Cr2AlInSe6 (Cm), no spin / rev-vdW-DF2 / E − E(FM start) 980.0 meV per Cr atom
LiMgLa2Ru2Si4 (C222) / r2SCAN+rVV10 (remark: doubtful: it includes the strain energy of another functional's geometry) / ΔEf -0.57 eV/atom